Simulation summary

rev-vdW-DF2 gives atomic N on the Mo/Si-terminated tetragonal MoSi2(110) surface (nitrogen coverage of 1.9 nm⁻², most stable position) a height of N above the clean surface's top atoms of 0.82 Å, a distance from N to the nearest Si of 1.74 Å and a Bader charge of N of -1.92 e. rev-vdW-DF2 gives the TS geometry for migration of atomic nitrogen into Mo(100) (adsorbed N at 10.1 nm⁻² (8/cell), least-bound atom only, rest left on the surface, connecting its best site in the top 2.15 Å with its best site 2.15–4.3 Å into the slab) a height of N above the clean surface's top atoms of -2.66 Å, a distance from N to the nearest Mo of 1.95 Å, a distance from N to the nearest other N of the layer of 3.52 Å and a Bader charge of N of -1.34 e.